Ba2YbNbO6 (Fm-3m)
functional: r2SCAN
effective density of valence states at 300 K: 2e+20 per cm³
distance to the next valence band of its spin: 0.00 eV
distance to the valence top of the other spin: 0.45 eV